hexagonal NiMnGe; r²SCAN; Mn 3d PDOS at E_F (states/eV/Mn atom) 0.28; Ni 3d PDOS at E_F (states/eV/Ni atom) 0.34; Ge 4s PDOS at E_F (states/eV/Ge atom) 0.027; Ge 4p PDOS at E_F (states/eV/Ge atom) 0.20
Pb₂IO₇P (space group P2₁/c); r²SCAN; I 5p orbital occupancy per atom 2.2; centre of gravity of the occupied I 5p states with respect to the top of the valence band -5.25 eV; O 2p orbital occupancy per atom 5.0; centre of gravity of the occupied O 2p states with respect to the top of the valence band -2.61 eV
CaB₂C₆ (space group Fmm2); r²SCAN; ratio of bulk to shear moduli (K/G) 1.56; P-wave velocity V_P 10.9 km/s; transverse elastic wave velocity v_t 6.40 km/s; Debye sound velocity v_D 7.10 km/s; Debye temperature θ_D 939 K; amorphous limit of the lattice thermal conductivity 2.6 W/m·K
Ta3MnFe8 (space group R3m); r²SCAN (remark: metallic, and in good metals electrons carry most of the heat); ratio of bulk to shear moduli (K/G) 1.68; P-wave velocity V_P 5.55 km/s; transverse elastic wave velocity v_t 3.20 km/s; Debye sound velocity v_D 3.55 km/s; Debye temperature θ_D 448 K; amorphous limit of the lattice thermal conductivity 1.2 W/m·K
NpCs₂Te₃ (space group Cmcm); r²SCAN+rVV10; CBM effective mass 0.17 m_e
MnYTe₃ (space group P2₁/m); r²SCAN+rVV10; electric field gradient (EFG) V_zz at yttrium nuclei 3.25 ×10²¹ V/m²; yttrium electric field gradient (EFG) asymmetry parameter 0.73; electric field gradient (EFG) V_zz at manganese nuclei -1.99 ×10²¹ V/m²; manganese electric field gradient (EFG) asymmetry parameter 0.10; magnitude of C_Q(Mn) 15.9 MHz; frequency of the uppermost Mn NQR line 4.75 MHz
C₂H₁₂GaN₂O₁₁P₃ (space group Cc); r²SCAN+rVV10; E_form -1.34 eV/atom
RuCa₄N₄ (space group P1̄); r²SCAN; atomic volume 15.2 Å³/atom
AlCu₃Mg₂ (space group P6₃/mmc); r²SCAN; calculated E_gap 0.00 eV
AuCu₉Pd₂ (space group P4/mmm); r²SCAN; Pd 4d PDOS at E_F (states/eV/Pd atom) 0.15; Cu 3d PDOS at E_F (states/eV/Cu atom) 0.12; Au 5d PDOS at E_F (states/eV/Au atom) 0.049
Li₂CrP₂O₈ (space group Cc); HSE06; calculated minimum direct energy gap 1.89 eV
Ru₂MnTi (space group Fm3̄m); r²SCAN; Ti 3d orbital occupancy per atom 2.7; DOS-weighted average of E − E_F over occupied Ti 3d states -2.49 eV; Mn 3d orbital occupancy per atom 5.5; DOS-weighted average of E − E_F over occupied Mn 3d states -2.78 eV; Ru 4d orbital occupancy per atom 7.5; DOS-weighted average of E − E_F over occupied Ru 4d states -2.57 eV
FeYB₁₄ (space group Imma); r²SCAN (remark: metallic, and in good metals electrons carry most of the heat); ratio of bulk to shear moduli (K/G) 1.11; P-wave velocity V_P 11.1 km/s; transverse elastic wave velocity v_t 7.08 km/s; Debye sound velocity v_D 7.78 km/s; Debye temperature θ_D 1159 K; amorphous limit of the lattice thermal conductivity 3.5 W/m·K
YInTe2 (space group R3m); r²SCAN+rVV10; atomic volume 33.7 Å³/atom
PdRh₂Sb (space group P4/mmm); r²SCAN; electronic density of states N(E_F) with SO coupling 0.80 per eV per atom
NbSrCsO₄ (space group P2₁/m); r²SCAN; atomic volume 22.4 Å³/atom